First-principles data

Dissolved Si in ZrN [Fm-3m] (rich limits set by the pure elements or spontaneous vacancies, ignoring other compounds) was studied in optB86b-vdW on r²SCAN geometries (remark: the same calculation in r2SCAN missed its lab check), where its equilibrium activation energy Q for diffusion via Zr vacancies in the Zr-rich limit, measured from its lowest-energy site equals 8.58 eV, its equilibrium activation energy Q for diffusion via N vacancies in the Zr-rich limit, measured from its lowest-energy site equals 3.22 eV, its equilibrium activation energy Q for diffusion via Zr vacancies in the N-rich limit, measured from its lowest-energy site equals 3.63 eV and its equilibrium activation energy Q for diffusion via N vacancies in the N-rich limit, measured from its lowest-energy site equals 9.54 eV.